Formula  Space group  Case  Method  Remark  CBM effective mass [m₀]  expt.
tetragonal Ba4PbHf5O15  P4/mmm, No. 123  constrained to the Ba4PbTi5O15 lattice  mBJ  -  0.95  -
SiO2  P6222  -  DFT (r2SCAN)  -  0.52  SiO2 (amorphous): electron mass = 0.5 m_e (film, tunnelling effective mass, thermally grown thin oxide, Fowler-Nordheim tunnelling)
tetragonal Ga2Al2PAs3  P-4m2, No. 115  (001) plane strained biaxially by +0.5%  DFT (LDA)  -  0.09  -
trigonal lanthanum yttrium oxide  P3m1, No. 156  -  TPSS  -  1.01  -
Sc2TaNbO8  P2  -  revTPSS  -  2.05  -
thortveitite-type indium disilicate  -  (001) in-plane biaxial strain of +2%, no out-of-plane cell relaxation  mBJ  -  0.44  -
hexagonal NaInGeS4  P63, No. 173  -  DFT (LDA)  -  0.18  -
trigonal GaAl5P3As3  P3m1, No. 156  (0001) plane strained biaxially by -1%  PBEsol+D3(BJ)  -  0.32  -
trigonal InAlSb2  P3m1, No. 156  +2% uniaxial deformation along [11-20]  GLLB-SC  -  0.06  -
rhombohedral YLaAl2O6  R3, No. 146  constrained to the YLuAl2O6 lattice  LAK  -  1.09  -
YAl4N5  I4/m  -  DFT-PBE  -  0.41  -
Pb2TiSnO6  P4/mmm  -  DFT-PBE  doubtful  0.76  -
orthorhombic yttrium oxytungstate  Aea2, No. 41  constrained to the Bi2WO6 lattice  DFT-PBEsol  doubtful  3.20  -
cotunnite (lead chloride)  Pnma, No. 62  (010) plane strained biaxially by +1.5%  DFT (LDA)  doubtful  0.87  -
orthorhombic manganese telluride  Cmc21, No. 36  +0.75% uniaxial deformation along [010]  DFT-PBEsol  doubtful  1.02  -
tetragonal Pb2ZrHfO6  P4mm, No. 99  constrained to the Pb2ZrTiO6 lattice  DFT (r2SCAN)  -  0.34  -
Mg2Zn3O5  Imm2  +2% uniaxial strain along [100]  PBE+D3(BJ)  -  0.25  -
orthorhombic Pb2AsTaO6  Amm2, No. 38  constrained to the Pb2SbTaO6 lattice  DFT-PBEsol  -  0.57  -
tetragonal ZrTi3O8  P-4m2, No. 115  P = 4 GPa  DFT-PBE  -  0.67  -
SnS  -  sheet, on the lattice of SnSe  DFT-PBEsol  -  0.21  -
GaBO2S  Ima2  -  DFT-PBE  -  0.36  -
monoclinic Sc2In3AlN6  Pm, No. 6  -  DFT (LDA)  -  0.47  -
orthorhombic SnSi2O6  C222, No. 21  constrained to the GeSi2O6 lattice  DFT-PBEsol  -  0.63  -
InGaO3  R32  -  revPBE  -  0.15  -